We ran AM05 on cadmium(II) telluride [P63/mmc] (remark: doubtful) and found that its density of states within about 0.2 eV of the Fermi level is 0.225 states/eV per atom.
We ran LDA on face-centered cubic palladium (+1% strain along the [111] axis, no transverse cell relaxation) and found that its density of states within about 0.2 eV of the Fermi level is 2.167 states/eV per atom and its mean Fermi velocity is 2.942 10⁵ m/s.
We ran PBE on LaPd2As2 [I4/mmm] (keeping the CaPd2As2 lattice) and found that its density of states within about 0.2 eV of the Fermi level is 0.329 states/eV per atom.
We ran LAK on Y3Sc3FeSb2 [Amm2] and found that its density of states within about 0.2 eV of the Fermi level is 0.868 states/eV per atom.
When CoAuSn8 [C222] (keeping the PdAuSn8 lattice) is calculated with WC, the density of states within about 0.2 eV of the Fermi level is 0.421 states/eV per atom.
We ran r2SCAN on SrPbP [P-6m2] and found that its density of states within about 0.2 eV of the Fermi level is 0.269 states/eV per atom and its mean Fermi velocity is 7.432 10⁵ m/s.
We ran PW91 on Nb3Ti2N5 [I4/mmm] (keeping the Hf3Ti2N5 lattice) and found that its density of states within about 0.2 eV of the Fermi level is 0.488 states/eV per atom.
We ran PBE on Ru2IrNi [Pmm2] (+0.5% [100] uniaxial strain) and found that its density of states within about 0.2 eV of the Fermi level is 1.269 states/eV per atom, its mean Fermi velocity is 2.969 10⁵ m/s, its energy relative to the unstrained cell is 0.276 meV/atom and its uniaxial stress, positive in tension is 1.695 GPa.
We ran MS2 on HfTaSnS6 [P3m1] (under 2 GPa) and found that its density of states within about 0.2 eV of the Fermi level is 0.244 states/eV per atom.
We ran PW91 on PdNiGe2 [Pmc21] (-0.75% uniaxial strain along [010]) and found that its density of states within about 0.2 eV of the Fermi level is 0.254 states/eV per atom.
When BO2N [Pmm2] (keeping the BC2N lattice) is calculated with PBE+D3, the density of states within about 0.2 eV of the Fermi level is 0.220 states/eV per atom and the mean Fermi velocity is 2.690 10⁵ m/s.
When TiVGe4 [F222] (+3% strain along the [010] axis, no transverse cell relaxation) is calculated with r2SCAN, the density of states within about 0.2 eV of the Fermi level is 0.452 states/eV per atom, the energy relative to the unstrained cell is 9.470 meV/atom and the uniaxial stress, positive in tension is 6.092 GPa.